First-principles data

compound	symmetry	case	theory	remark	result
Y2Ga2Ge2N	I4/mmm	-	MN15-L	-	density of states within about 0.2 eV of the Fermi energy 0.368 states/eV per atom
silver sulfide	C2/m	using the In2S cell parameters	WC	-	density of states within about 0.2 eV of the Fermi energy 0.155 states/eV per atom
RuCuAl4	C2/m	-	BEEF-vdW	-	density of states within about 0.2 eV of the Fermi energy 0.229 states/eV per atom
Au2GeSe3	Imm2	-	AM05	-	density of states within about 0.2 eV of the Fermi energy 0.385 states/eV per atom
Cs2NbI6	Fm-3m	under biaxial strain of -1.2% in the (110) plane	r2SCAN meta-GGA	doubtful: a missing or small moment may come from starting with too little spin, or none	density of states within about 0.2 eV of the Fermi energy 1.130 states/eV per atom
Ge3Se2S	Amm2	+1.6% biaxial strain parallel to (001), zero out-of-plane strain	vdW-DF-C09	-	density of states within about 0.2 eV of the Fermi energy 0.067 states/eV per atom
Fe3Co3Pt4	P3m1	-	HSE12s	-	density of states within about 0.2 eV of the Fermi energy 0.303 states/eV per atom; spin polarization around the Fermi energy -11.17 %; highest spin magnetic moment among all atomic sites 3.575 μ_B
ZrRhAl5	P4/mmm	-	DFT-LDA	-	density of states within about 0.2 eV of the Fermi energy 0.323 states/eV per atom
AgCu	P4/mmm	-	DFT-LDA	-	density of states within about 0.2 eV of the Fermi energy 0.275 states/eV per atom
MnAg3	Pm-3m	on the lattice of MnPt3	WC	-	density of states within about 0.2 eV of the Fermi energy 0.740 states/eV per atom; Fermi-surface average of vF 3.716 10⁵ m/s; spin polarization around the Fermi energy -60.52 %; highest spin magnetic moment among all atomic sites 3.775 μ_B
Li3MgTl4	P-4m2	-	r2SCAN meta-GGA	-	density of states within about 0.2 eV of the Fermi energy 0.397 states/eV per atom
PtNi7	P-6m2	+1.2% biaxial strain in the (0001) plane	r2SCAN meta-GGA	-	density of states within about 0.2 eV of the Fermi energy 1.458 states/eV per atom; spin polarization around the Fermi energy -79.11 %; highest spin magnetic moment among all atomic sites 0.841 μ_B; average in-plane stress (tensile positive) 4.321 GPa